Simulation summary

bare (110) face of NiAl, C atom (bonded to 3 H and N; one of 2 alike) of intact adsorbed SiH3(NMe2), areal coverage of 1.08 per square nanometer by PBEsol ΔSCF on r2SCAN+rVV10 geometries (remark: its lab check passed, but had no case like this) -> binding energy Eb of the carbon 1s level with respect to the Fermi energy after calibration to one experimental line 285.86 eV
monoclinic zirconium(IV) oxide [No. 14], silicon incorporated on the zirconium sublattice (SiZr), spin magnetic moments of 1 and 0 μB in charge states +1 and 0, respectively, metastable in charge state +1 by HSE (remark: the host also self-traps holes; such energies were too low in their lab check) -> vertical photoionization energy for hole emission from charge state +1 2.29 eV
amorphous Ga-Zn mixed oxide with a molar Ga-to-Zn ratio of 1:1, Zn atom (with a share of the trapped electrons; neighbours O at 2.02, 2.03 and 2.47 Å; nearest metal Zn at 2.41 Å; 2.78 Å from the defect) at interstitial H (charge -1; as a hydroxyl; nearest metals Ga at 2.5 Å, Ga at 2.5 Å, Zn at 2.5 Å, Zn at 2.6 Å and Zn at 2.8 Å) by r2SCAN ΔSCF (remark: not checked against measurements; a learned potential made the glass; metals trap two of the electrons, and in HSE06 such forms are almost never as stable as charge +1; without the cell's charged background, about 0.2 eV higher per unit of positive charge) -> ΔEB(Zn 2p) with respect to the pristine-film Zn average -0.14 eV
fluorinated (110) surface of rutile SnO₂ with 4.7 terminal and 4.7 bridging F atoms per nm², surface Sn atom (bonded to 4 O and 2 F; 2.1 Å below the surface's top heavy atom; one of 6 alike) by PBEsol ΔSCF on r2SCAN+rVV10 geometries (remark: its lab check passed, but had no case like this; its calibration, in a metal, may not carry over) -> tin 3d5/2 ionisation energy referred to the vacuum level and calibrated against one measured line 494.88 eV